DFT results

With detailed balance with unit sticking on RPBE//rev-vdW-DF2, we obtain for MoF3 adsorbed on Si-terminated t-MoSi2(112) (remark: the same calculation in rev-vdW-DF2 missed its lab check on binding energies) a log10(kd/s⁻¹) for desorption at 200 °C of -6.0, a log10(kd/s⁻¹) for desorption at 300 °C of -1.8 and a log10(kd/s⁻¹) for desorption at 400 °C of 1.2.

With CCSD(T)//ωB97X-D3(BJ), we obtain for ion-pair production in the gas phase (e + MoH(CO)3 → Mo(CO)3⁺ + H⁻ + e) (remark: not checked against measurements) a thermodynamic energy threshold E_thr at 0 K of 9.02 eV.

With LDA, we obtain for rutile TiO2 with 2 Te for Ti in 8 formula units (one quasi-random cell, stress-free, space group Cm, the ideal rutile cell's axes a ≤ b) (remark: not checked against measurements) a lattice parameter a of 4.640 Å, a unit-cell dimension b of 4.640 Å, a cell length c of 3.050 Å, a volume per formula unit of 32.83 Å3 and a maximum lattice angle deviation from 90° of 0.1 degrees.

With harmonic transition-state theory on rev-vdW-DF2, we obtain for the reaction CoH(PF2)(PF3)2* → Co(PF2)(PF3)2* + H* on Al/Co-terminated CoAl(110) (remark: this method missed its lab check on barriers; the program warned about an electronic state) a log10(k1/s⁻¹), forward step, T = 200 °C of 12.4, a log10(k1/s⁻¹), forward step, T = 300 °C of 12.6, a log10(k1/s⁻¹), forward step, T = 400 °C of 12.7 and a log10 kb (s⁻¹ per site, unit coverages) at 300 °C of 10.3.

With LDA, we obtain for wurtzite Ga0.75Sc0.25N with B on 16.7% of the cation sites (stress-free, one quasi-random Ga28Sc12B8N48 cell, uniform polarization reversal through the layered hexagonal structure) (remark: the same calculation in r2SCAN+rVV10 missed its lab check; real films switch at far lower fields) an intrinsic coercive field from max. dE/dP along the path, forward switching of 29.0 MV/cm and an intrinsic Ec from the steepest slope of the path (backward) of 25.9 MV/cm.

With ωB97X-D3(BJ), we obtain for the abstraction NbF5(g) + H(g) → NbF4(g) + HF(g) a Hirshfeld partial charge on the Nb atom of the first product of 1.03 e, a H-F bond length in the second product (bond formed by the reaction) of 0.93 Å and a Mayer's bond order for the new hydrogen-fluorine bond in the second-listed product of 0.97.

Calculations on the gas-phase reaction PH → P + H with PBE0-D3(BJ) yield a reactant P-H distance to the leaving group of 1.427 Å, a sum of Wiberg-Mayer bond orders to the leaving ligand of 1.00, a relaxed force constant (1/compliance constant) of the scissile bond of 323 N/m, a sum of Bader atomic charges over the leaving ligand in the reactant of -0.52 e and a ΔE_elec for dissociation into unrelaxed fragments of 310 kJ mol⁻¹.

With LAK on r2SCAN geometries, we obtain for an In atom (bonded to 5 O; 3.77 Å from the defect) at an O vacancy holding two H (charge 0; as two H on metals; the missing O was bonded to 2 In, 1 Ga and 1 Zn; nearest metals In at 2.0 Å, Ga at 2.3 Å, In at 2.5 Å, Zn at 2.5 Å and Zn at 3.4 Å) in amorphous InGaZnO4 of low density (4.75 g/cm³) (remark: such values missed their lab check, which had only other elements; a learned potential made the glass) a ¹¹⁵In nuclear quadrupole coupling constant (C_Q) of -149 MHz.

With transition-state theory on ωB97M-V//r2SCAN+rVV10, we obtain for the reaction N-H* + ZrCp(NMe2)3 → N-Zr(NMe2)3* + CpH (ZrCp(NMe2)3 = (cyclopentadienyl)tris(dimethylamido)zirconium) on amorphous Si3N4 with 4.3 NH2 and 4.3 NH per nm² (1.16 nm² cell, gas at 10 Pa) (remark: r2SCAN+rVV10 missed its lab check on sticking probabilities; includes a surface proton's move; its edge-sharing tetrahedra may be unusually reactive; one patch of a glass that a learned potential made; the slab has a lower form; with estimated vibrations) a base-10 logarithm of the per-site net rate in s⁻¹ at 150 °C, assuming no competing reactions of -10.7, a base-10 logarithm of the per-site net rate in s⁻¹ at 250 °C, assuming no competing reactions of -9.5, a base-10 logarithm of the per-site net rate in s⁻¹ at 350 °C, assuming no competing reactions of -8.6 and a base-10 logarithm of the per-site net rate in s⁻¹ at 450 °C, assuming no competing reactions of -8.0.

With B2GP-PLYP-D3(BJ)//ωB97X-D3(BJ), we obtain for H⁻ production by DEA to gas-phase SiHClBr2 with SiClBr2 as the neutral fragment (remark: not checked against measurements) a thermodynamic energy threshold E_thr at 0 K of 3.17 eV.

With HSE06, we obtain for a substitutional Mn impurity at the Hf site in ordered Hf0.5Zr0.5O2 (#7) (N↑ − N↓ equivalent to 2 μB at q = +1 and 3 μB at q = 0) (remark: the spin is unsure; may be a broken-symmetry spin state; the host also self-traps holes; such barriers missed their lab check, and real ones can be far lower) a hole capture barrier Eb (classical, CCD, initial charge state q = 0) of 0.01 eV and a Marcus hole-capture barrier, q = 0 of 0.02 eV.

With ωB97X-D3(BJ), we obtain for gaseous GaEt3⁻ (doublet, anion of: triethylgallium (TEGa)) (remark: the ion is at best metastable) a zero-point energy of 5.227 eV.

With RPBE//r2SCAN+rVV10, we obtain for the removal of one surface atom as AlCl3(g) on Cl/Al(110) with 13.3 Cl atoms nm⁻² adsorbed on the originally clean surface (0.90 nm² slab cell) (remark: not checked against measurements; a rebuilt layer, which a real surface needn't reach; an upper bound) an energy required for removal at the least strongly held site found, any ligands being taken from the surface of -0.16 eV.

Calculations on Si-Ge bond breaking by OH⁻(aq) in SiGe modeled as a SiH2(OH)-Ge(SiH3)3 cluster (direct mechanism with no adduct intermediate, 3 additional explicit waters, etchant concentration 1 mol/L) with ωB97M-V/SMD//B3LYP-D4 (remark: this method missed its lab check) yield an electronic complexation energy (reactant complex minus separated reactants) of -81.9 kJ mol⁻¹, an electronic energy of the first transition state relative to the separated reactants (Si-O forms, Si-Ge breaks and H transfer) of -24.3 kJ/mol, an intermediate's electronic energy (after bond scission and attachment of a new group to the center) referenced to the reactants at infinite separation of -137.1 kJ mol⁻¹, an Eel(TS2, H transfer) − Eel(separated reactants) of -85.5 kJ mol⁻¹ and an electronic energy of the exit-channel complex relative to the separated-reactant asymptote of -148.7 kJ mol⁻¹.

With RPBE//r2SCAN+rVV10, we obtain for H2O adsorbed on a full inhibitor layer of butylamine (bound by BuNH2 → C4H10N* + ½ H2; 2.5 per nm²) on clean Ru(0001) surface (in-plane cell area 1.57 nm²) (remark: r2SCAN+rVV10 missed its lab check on layers' densities and losses) an adsorption energy for molecular (undissociated) adsorption, negative if favourable of -0.04 eV.

With ωB97M-V/SMD//B3LYP-D4, we obtain for the aqueous cleavage of the Si-N bond of SiCl(OH)2-NHSiH3 (a cluster model of nitride with leftover Cl) by HF (associative attack at 1 molar etchant, with 3 more water molecules included explicitly) (remark: this method missed its lab check) an electronic energy of the exit-channel complex relative to the separated-reactant asymptote of -118.3 kJ mol⁻¹.

With scalar-relativistic r2SCAN, we obtain for the lanthanum–tantalum neutral-atom pair in isolation (lowest electronic state found, unrestricted calculation) a S² expectation value at an internuclear distance of 0.9 Å of 0.00, a S² expectation value at an internuclear distance of 1 Å of 0.00, a S² expectation value at an internuclear distance of 1.1 Å of 0.00, a S² expectation value at an internuclear distance of 1.2 Å of 2.01, a S² expectation value at an internuclear distance of 1.3 Å of 2.01 and a S² expectation value at an internuclear distance of 1.4 Å of 2.01.

With r2SCAN+rVV10, we obtain for the reaction MoF6 → MoF5* + F* at a full inhibitor layer of butylphosphonic acid (bound by BuPO3H2 + OH* → PC4H10O3* + H2O; 5.4 per nm²), less one molecule per cell, on amorphous Al2O3 with 7.2×10¹⁴ OH/cm² (in-plane cell area 1.11 nm²) (remark: an unconfirmed saddle; one patch of a glass that a learned potential made; the reference layer relaxed to a lower form; the slab has a lower form) an interatomic distance between the reacting molybdenum and oxygen atoms at the transition state of 2.57 Å, an interatomic distance between the reacting fluorine and aluminum atoms at the transition state of 2.49 Å, an interatomic distance between the reacting molybdenum and fluorine atoms at the transition state of 1.94 Å and an interatomic distance between the reacting oxygen and aluminum atoms at the transition state of 1.74 Å.

With r2SCAN+rVV10, we obtain for the reaction Hf(NO3)4 → HfN4O12* (with its ring open) at a full inhibitor layer of butanethiol (bound by BuSH → C4H9S* + ½ H2; 6.1 per nm²) on clean Cu(111) surface (in-plane cell area 1.48 nm²) (remark: not checked against measurements; a higher saddle may lie on the way; a surface atom is drawn up, over an unknown barrier; an unconfirmed saddle) a transition-state energy relative to the separated reactants of 2.14 eV and a surface reaction barrier starting from the adsorbed state of 2.80 eV.

Calculations on N on O's site next to P on Si's site in alpha-quartz SiO2 (P3221) (charge -1, spin 1/2, about C1 symmetry, nucleus: N with 1 P at 1.56 Å and 1 Si at 1.63 Å, part of the defect, 1.56 Å from the atom with the most spin) with DD-PBE0 on HSE06 geometries (remark: this charge is never the stable one) yield a ¹⁴N isotropic hyperfine coupling constant of 10.8 MHz, a ¹⁴N anisotropic hyperfine constant b (A∥ = a + 2b) of 2.60 MHz, a ¹⁴N nuclear quadrupole coupling constant of 2.33 MHz and an integrated spin magnetization in the atom's Voronoi volume of 0.045 electrons.

With ωB97M-V/SMD//B3LYP-D4 with no outer waters and a literature proton hydration energy, we obtain for the deprotonation of [Al(OH)3(H2O)2] in water to give [Al(OH)4]⁻, H2O and H⁺ (remark: this method missed its lab check; the method's mean absolute error on like measurements is 4.1 log units) a −log Ka at 25 °C of 0.8 and a ΔrG° at 25 °C of 4.7 kJ mol⁻¹.

With rev-vdW-DF2, we obtain for Ga substituting for one Mo atom in the first layer of the Mo(100) surface (remark: this method missed its lab check on pure metals) a substitution energy of Ga for Mo (Ga referenced to gas-phase GaH3 minus 3/2 H2, Mo to solid Mo) of -3.19 eV.

Calculations on interstitial N in PdSi (Pnma) with RPBE + defect scattering theory (remark: not checked against measurements) yield a direction-averaged residual resistivity per atomic percent in the dilute limit of 29.1 μΩ cm per at.%.

Calculations on a Zn atom (neighbours O at 1.95, 1.97, 1.98 and 2.03 Å; H at 1.67 Å; nearest metal In at 3.04 Å; 1.67 Å from the defect) at interstitial H (charge 0; as H on metal; nearest metals Zn at 1.7 Å, Zn at 2.3 Å, Ga at 2.9 Å, Ga at 3.2 Å and Ga at 3.3 Å) in amorphous InGaZnO_x (In/Ga/Zn molar ratio 3/2/1) with HSE06 on r2SCAN geometries (remark: a learned potential made the glass; the structure isn't a minimum in HSE06; this form is never the stable one in HSE06) yield a s-like net spin within the atom's PAW radius of -0.004 electrons, a p component of the local spin magnetization in the PAW sphere of 0.011 electrons and an on-site d spin population (PAW sphere) of 0.103 electrons.